crystal; method; remark; Δ_rE for separately adsorbed species [eV]
the reaction Mo(CH3)Cl* → MoCl* + CH3* on Mo(321); r2SCAN+rVV10//rev-vdW-DF2; this method puts whole depositions too far uphill; -0.48
reaction Ru(CH3)Cp(CO)2* → Ru(CH3)Cp(CO)* + CO* on Ru(0001); rev-vdW-DF2; this method puts whole depositions too far uphill; -0.52